Calculated properties

[r2SCAN] MnNiIr2 [I4/mmm]: per-atom electron population of the occupied Mn(3d) states = 5.6, occupied Mn 3d band centre relative to EF = -2.91 eV, per-atom electron population of the occupied Ni(3d) states = 8.7, occupied Ni 3d band centre relative to EF = -2.18 eV, per-atom electron population of the occupied Ir(5d) states = 8.0, occupied Ir 5d band centre relative to EF = -3.39 eV